Crystal  Symmetry  System  Functional  Remark  Result
Se3 Te2 Zn5  Imm2, orthorhombic  ε_[001] = +2%, uniaxial  SevenNet-0 (machine-learned potential)  -  strain energy per atom 0.996 meV/atom; uniaxial normal stress (compression negative) 0.633 GPa
InGa₃P₄ (indium gallium phosphide)  R3m, rhombohedral  ε_biax = +0.8% in the (11-20) plane  GFN1-xTB (tight binding)  -  strain energy per atom 1.307 meV/atom; mean in-plane stress (negative in compression) 1.123 GPa
Nb2C  P-3m1  +0.5% biaxial strain in the (0001) plane  MACE-MPA-0 (machine-learned potential)  -  strain energy per atom 0.944 meV/atom; mean in-plane stress (negative in compression) 2.143 GPa
Mg2 O6 Si1 Sn1  R3, rhombohedral  ε_biax = -1.5% in the (0001) plane  PBEsol+D3(BJ)  -  strain energy per atom 6.573 meV/atom; mean in-plane stress (negative in compression) -7.218 GPa
2H-WSe₂  -  ε_biax = +3.6% in the (0001) plane  r2SCAN+rVV10  -  strain energy per atom 36.75 meV/atom; mean in-plane stress (negative in compression) 7.569 GPa
BaCaTi₂O₆ (barium calcium titanium oxide)  P4mm, tetragonal  ε_[110] = +2%, uniaxial  PBE  -  strain energy per atom 2.436 meV/atom; uniaxial normal stress (compression negative) 2.974 GPa
Mn-Co compound MnCo₇  P4/mmm, tetragonal  ε_biax = +2% in the (110) plane  PBE  doubtful  strain energy per atom 9.602 meV/atom
Sb4S2TeSeI4  Pm  +1.2% shear strain between [010] and [100]  PET-MAD-S 1.6+D3(BJ) (machine-learned potential)  -  strain energy per atom 0.078 meV/atom; σ_shear 0.076 GPa
CdHgSe₂ (cadmium mercury selenide)  R3m, rhombohedral  ε_biax = -1% in the (0001) plane  LDA  -  strain energy per atom 1.478 meV/atom; mean in-plane stress (negative in compression) -0.841 GPa
RuNi₂Si₆ (ruthenium nickel silicide)  P-3m1, trigonal  ε_biax = +1.6% in the (0001) plane  PBEsol  doubtful  strain energy per atom 5.932 meV/atom
Ti₂NbVN₄ (titanium niobium vanadium nitride)  R3m, rhombohedral  ε_biax = +3% in the (10-10) plane  GFN1-xTB (tight binding)  -  strain energy per atom 15.63 meV/atom; mean in-plane stress (negative in compression) 9.190 GPa
As1 Ga1 In3 Sb3  Pmm2, orthorhombic  uniaxially strained by +1.6% along [010], zero transverse strain  PET-OMat-S (machine-learned potential)  -  strain energy per atom 1.904 meV/atom; uniaxial normal stress (compression negative) 1.133 GPa
ZrPtSi2  Pmn21  +1.2% biaxial strain in the (010) plane  PET-OMat-S (machine-learned potential)  -  strain energy per atom 3.504 meV/atom; mean in-plane stress (negative in compression) 2.857 GPa
WS₂ (tungsten sulfide)  -  nanosheet, uniaxial strain of -0.75% in the sheet plane, transverse to the shortest primitive vector  PBEsol  -  strain energy per atom 0.698 meV/atom; uniaxial stress (tension positive) -1.067 N/m
NaLaZr₂O₆ (sodium lanthanum zirconium oxide)  Imm2, orthorhombic  +3.6% [010]/[001] shear strain  SevenNet-l3i5 (machine-learned potential)  -  strain energy per atom 3.496 meV/atom; σ_shear 2.232 GPa
LaOBiS2  P4/nmm  +1.5% uniaxial strain along [110], other dimensions held  PBE+D3(BJ)  -  strain energy per atom 2.497 meV/atom; uniaxial normal stress (compression negative) 2.316 GPa
W3MoO12  P4  -1% biaxial strain in the (001) plane  PBEsol  -  strain energy per atom 1.610 meV/atom; mean in-plane stress (negative in compression) -1.603 GPa
cubic LaH₃  -  ε_[110] = +0.5%, uniaxial  revPBE  -  strain energy per atom 0.051 meV/atom; uniaxial normal stress (compression negative) 0.337 GPa
Mo2 Se1 Te3  P3m1, trigonal  ε_biax = +1.5% in the (0001) plane  CHGNet 0.3.0+D3(BJ) (machine-learned potential)  -  strain energy per atom 5.301 meV/atom; mean in-plane stress (negative in compression) 2.220 GPa
NiSi (nickel silicide)  Pmmn, orthorhombic  ε_[010] = +1.2%, uniaxial  MACE-MPA-0 (machine-learned potential)  doubtful: it relaxed to a cell whose proportions differ from the given one's by over 8%  strain energy per atom 0.486 meV/atom; uniaxial normal stress (compression negative) 1.108 GPa
GaAl₃N₄ (gallium aluminum nitride)  Pm, monoclinic  ε_biax = +1.5% in the (001) plane  SevenNet-0 (machine-learned potential)  -  strain energy per atom 5.291 meV/atom; mean in-plane stress (negative in compression) 5.141 GPa
Mg3Zn5SSe7  Pm  -1.5% biaxial strain in the (010) plane  PET-OMat-S (machine-learned potential)  -  strain energy per atom 3.334 meV/atom; mean in-plane stress (negative in compression) -1.462 GPa
Si5C3  Cm  +2.25% shear strain between [001] and [010]  MEAM (force field)  -  strain energy per atom 1.820 meV/atom; σ_shear 2.043 GPa
Ti4AlC2As  P-6m2  +3% uniaxial strain along [1-100], other dimensions held  MACE-MPA-0 (machine-learned potential)  -  strain energy per atom 9.949 meV/atom; uniaxial normal stress (compression negative) 7.585 GPa
brookite TiO2  Pbca  +1.6% biaxial strain in the (010) plane  rigid-ion Morse (force field)  -  strain energy per atom 6.086 meV/atom; mean in-plane stress (negative in compression) 5.519 GPa
S2 Se2 V1 W1  -  nanosheet, uniaxial strain of +4% in the sheet plane, transverse to the shortest primitive vector  PET-MAD-S 1.6 (machine-learned potential)  -  strain energy per atom 14.07 meV/atom; uniaxial stress (tension positive) 3.652 N/m
InGaP₂ (indium gallium phosphide)  P3m1, trigonal  ε_biax = -3% in the (0001) plane  r2SCAN  -  strain energy per atom 22.69 meV/atom; mean in-plane stress (negative in compression) -5.520 GPa
W₃MoSe₈ (tungsten molybdenum selenide)  Imm2, orthorhombic  ε_biax = -0.8% in the (010) plane  GFN1-xTB (tight binding)  -  strain energy per atom 1.441 meV/atom; mean in-plane stress (negative in compression) -1.546 GPa
brownmillerite Ba₂In₂O₅  -  ε_[001] = +1%, uniaxial  PBE  -  strain energy per atom 0.542 meV/atom; uniaxial normal stress (compression negative) 1.085 GPa
TaTe₄ (tantalum telluride)  P4/mcc, tetragonal  ε_biax = -3.6% in the (001) plane  PBEsol  doubtful  strain energy per atom 27.84 meV/atom
As1 Ca4 O3 Rb1  P-6m2, hexagonal  ε_[0001] = +1.6%, uniaxial  r2SCAN  -  strain energy per atom 0.867 meV/atom; uniaxial normal stress (compression negative) 0.732 GPa
Ag4 Na4 S1 Se2 Te1  I4mm, tetragonal  ε_[100] = +1.6%, uniaxial  MACE-MPA-0 (machine-learned potential)  -  strain energy per atom 0.485 meV/atom; uniaxial normal stress (compression negative) 0.412 GPa